First-principles data

Crystal	Symmetry	Case	Theory	Result
BaCaY4O8	F-43m	-	HSE06 hybrid DFT	E_f -3.50 eV/atom
GaAl2N3	I4/mmm	at 20 GPa	r2SCANh	volume 8.0 Å³ per atom
Ru2CuAl	P4/mmm	-	AM05	lowest optical phonon frequency at Γ (imaginary shown as negative) 46.31 1/cm
BeMg4S5	I-4m2	-	DFT (PBEsol)	volume 20.7 Å³ per atom